Calculated properties

formula & symmetry & theory & unscreened plasma energy of free electrons [eV] & lowest plasmon [eV] & sunlight absorbed by an opaque piece [%] & daylight through a 10 nm film [%] & width of hyperbolic range [eV] & mean interband ε2 from 800 to 2500 nm \\
\hline
Ru4BaGe4 & I4/m & DFT (r2SCAN) & 3.39 & 13.78 & 47 & 26 & 0.00 & 30 \\